DFT results

Compound  Space group  Method  Result
HfRhGe  Pnma  r²SCAN  interband ε2 (3 eV) 16; interband ε2 (5 eV) 9.4
PtSi  P4/nmm  r²SCAN  interband ε2 (3 eV) 16; interband ε2 (5 eV) 11
Sc3Cu4Si4  Immm  r²SCAN  interband ε2 (0.5 eV) 55; interband ε2 (0.75 eV) 45; interband ε2 (1 eV) 38; interband ε2 (1.25 eV) 27; interband ε2 (1.5 eV) 17; interband ε2 (2 eV) 13
Ca3Pd2Pt  Cmmm  r²SCAN  interband ε2 (3 eV) 5.2; interband ε2 (5 eV) 3.5
VAl₈  I4/mmm  r²SCAN  interband ε2 (3 eV) 21; interband ε2 (5 eV) 5.5
Hf₉InSn₂  P4/mmm  r²SCAN  interband ε2 (3 eV) 14; interband ε2 (5 eV) 8.5
Ti3AlN  Cmcm  r²SCAN  interband ε2 (0.5 eV) 38; interband ε2 (0.75 eV) 27; interband ε2 (1 eV) 20; interband ε2 (1.25 eV) 20; interband ε2 (1.5 eV) 23; interband ε2 (2 eV) 20
NbN  P6̄2m  r²SCAN  interband ε2 (3 eV) 19; interband ε2 (5 eV) 9.5
Sr3CaAl8  P3m1  r²SCAN  interband ε2 (3 eV) 14; interband ε2 (5 eV) 4.6
V₂Rh₃  Immm  r²SCAN  interband ε2 (3 eV) 28; interband ε2 (5 eV) 8.1
half-Heusler VCoSb  -  r²SCAN  interband ε2 (3 eV) 20; interband ε2 (5 eV) 7.9
Rh₄Zn₃In  R3̄m  r²SCAN  interband ε2 (3 eV) 10; interband ε2 (5 eV) 4.0
CrMnRh₂  P4/mmm  r²SCAN  interband ε2 (3 eV) 25; interband ε2 (5 eV) 6.7
NaVTe2  C2/m  r2SCAN+rVV10  interband ε2 (3 eV) 6.7; interband ε2 (5 eV) 6.1
Y₃Rh₂Sn₇  Cmmm  r²SCAN  interband ε2 (3 eV) 14; interband ε2 (5 eV) 8.8
Ca2MgZnN  P4/mmm  r²SCAN  interband ε2 (0.5 eV) 50; interband ε2 (0.75 eV) 39; interband ε2 (1 eV) 21; interband ε2 (1.25 eV) 8.4; interband ε2 (1.5 eV) 3.9; interband ε2 (2 eV) 2.7
AgAu4Sn  C2/m  r²SCAN  interband ε2 (0.5 eV) 77; interband ε2 (0.75 eV) 68; interband ε2 (1 eV) 44; interband ε2 (1.25 eV) 32; interband ε2 (1.5 eV) 21; interband ε2 (2 eV) 12
Y₄Ni₃Zn  Pmm2  r²SCAN  interband ε2 (0.5 eV) 72; interband ε2 (0.75 eV) 52; interband ε2 (1 eV) 39; interband ε2 (1.25 eV) 30; interband ε2 (1.5 eV) 23; interband ε2 (2 eV) 17
AgGe₂Te₄  P4̄2m  r2SCAN+rVV10  interband ε2 (3 eV) 8.8; interband ε2 (5 eV) 8.3
MgIn4  I4/m  r²SCAN  interband ε2 (3 eV) 4.1; interband ε2 (5 eV) 0.82
Sr₃Cu₄Sb₄  Immm  r²SCAN  interband ε2 (3 eV) 18; interband ε2 (5 eV) 7.6
LaYRh₄Si₄  P4/mmm  r²SCAN  interband ε2 (3 eV) 12; interband ε2 (5 eV) 7.7
SrLa₂Au₂  P4/mbm  r²SCAN  interband ε2 (3 eV) 4.4; interband ε2 (5 eV) 7.2
ZrTaTe₄  P3̄m1  r2SCAN+rVV10  interband ε2 (3 eV) 6.7; interband ε2 (5 eV) 11